First-principles data

When Si–Si bond hydrolysis by liquid water at the (100)-like SiHF-Si edge site of the H-terminated Si10 cage cluster (+3 explicit H2O, pure H2O, associative) is calculated with ωB97M-V/C-PCM//B3LYP-D4 (remark: this method missed its lab check), the maximum Gibbs energy rise from the reactants or any minimum to a later transition state at 25 °C is 87.0 kJ/mol and the log10 of the Eyring rate constant per bond (s⁻¹) in pure water at 25 °C is -2.4. When aqueous-phase Si–H scission of SiHF2-H by the OH⁻ ion (3 extra explicit H2O, [etchant] = 1 M, associative pathway) is calculated with PBE0-D3(BJ)/SMD//B3LYP-D4 (remark: this method missed its lab check; another path, with a much lower barrier, may be taken instead), the maximum Gibbs energy rise from the reactants or any minimum to a later transition state at 25 °C is 71.4 kJ/mol and the log10 of the Eyring rate constant per bond (s⁻¹) at 25 °C and 1 M etchant is 0.3.